First-principles data

Formula & Space group & System & Theory & Density of states within about 0.2 eV of the Fermi level [states/eV per atom] \\
\hline
Ti3Ru & Cmcm & (010) surface, 17.7 Å film & HSE12s & 0.684 \\
Ti2RhN & R-3m & (11-20) slab, 7.3-Å-thick slab & HSE06 & 0.584 \\